Simulation summary

1. cubic silicon carbide in #216, substitutional Ta on the Si site at the C-core 30° Shockley partial, Burgers vector 1/6⟨112⟩, line along ⟨110⟩, glide plane (111), core structure: glide set, with its core atoms paired along the line, one defect per 12.3 Å of line: r²SCAN nearest-neighbour distance of Ta in the bulk, charge state +1 2.02 angstrom, Löwdin partial charge of Ta in the bulk for the +1 charge state 1.25 e
2. cubic silicon in #227, Ta substituting for Si at an undissociated 60° dislocation, Burgers vector 1/2⟨110⟩, line along ⟨110⟩, glide plane (111), core structure: glide set, with a 5/7 ring and its core atoms paired along the line, one defect per 15.4 Å of line: r²SCAN nearest-neighbor distance of Ta at the dislocation core, charge state +1 2.49 angstrom, Löwdin Q(Ta), core site, charge state +1 0.37 e, lowest-energy site to core center distance (q = +1) 1.6 angstrom, Voronoi excess volume, before segregation, of its most favourable core site at charge +1 2.6 %
3. Ta_i in amorphous Si3N4, charge state q = +3, lowest-energy site per supercell, averaged over supercells: r²SCAN (remark: this method missed its lab check; a learned potential made the glass; the guest binds to a flaw of the glass in some cells) nearest-neighbor distance of Ta 1.95 angstrom